{"compound": "Na2LuMoO4(PO4)", "space_group": "Ibca", "system": "oxygen vacancy defect (Vac(O)), 16f position, fractional coordinates 0.24, 0.01, 0.57, synthesis conditions most favouring the defect", "method": "r2SCAN with HSE06 band edges", "remark": "further charges may be stable", "formation energy ΔEf with the Fermi level at the center of the bandgap [eV]": 0.36}
{"compound": "MgZnSe2", "space_group": "Pmn21", "system": "cobalt atom occupying a magnesium lattice site (Co(Mg)), at the defect's most favorable μ limit", "method": "r2SCAN+rVV10 with HSE06 band edges", "formation energy ΔEf with the Fermi level at the center of the bandgap [eV]": 0.15}